G₀W₀@r2SCAN gives Ba2CaB6O12 in R-3 a calculated difference between the direct and fundamental G0W0 band gaps without excitonic effects of 0.33 eV.